Computed values

Compound & Case & Theory & Remark & Result \\
\hline
Ti-substituted Pca2₁ HfO₂, 6.25% of cation sites & biaxially strained (-1%) (111) film, single Hf₃₀Ti₂O₆₄ SQS, coherent polarization reversal by exchange of the polar and nonpolar spacer layers & HSE06 on r²SCAN+rVV10 geometries & not checked against measurements; may be too low, as this method's own top may lie elsewhere & switching barrier 42.6 meV per formula unit \\
La-substituted wurtzite Al₀.₆₇Sc₀.₃₃N (2.08% cation-site substitution) & fully relaxed, one Al₃₁Sc₁₆LaN₄₈ SQS, lowest unconstrained polarization switching pathway found for 48 f.u. & LDA & not checked against measurements & switching barrier 73.2 meV per formula unit \\
Ge-substituted Pca2₁ Hf₀.₅Zr₀.₅O₂, 6.25% of cation sites & uniform switching through the tetragonal structure, (111) film, ε_biax = +2%, one quasirandom Hf₁₅Zr₁₅Ge₂O₆₄ cell & r²SCAN & not checked against measurements; the tetragonal structure is distorted & switching barrier 22.8 meV per formula unit; energy of the reversed state relative to the start, with the dopants left in place 15.8 meV per formula unit; spontaneous polarization (half the charge switched along c) 33.4 μC/cm² \\
polar orthorhombic (Pca21) HfO₂ with In on 18.8% of the cation sites and compensating vacancies on 4.69% of the O sites & fully relaxed, one Hf₂₆In₆O₆₁ SQS, lowest unconstrained polarization switching pathway found for 32 f.u. & PBEsol & not checked against measurements & switching barrier 44.3 meV per formula unit \\